Simulation summary

At the HSE06 level, Ba2Sr2SeSTe2 (space group Pmm2) ((1,1) superlattice) shows a mean nearest-neighbour (NN) distance of strontium for a coordination number of 6 of 3.313 Å.
At the HSE06 level, Ca3 S4 Se1 Sr3 Te1 (space group P1) ((1,1) superlattice) shows a mean nearest-neighbour (NN) distance of strontium for a coordination number of 6 of 3.068 Å.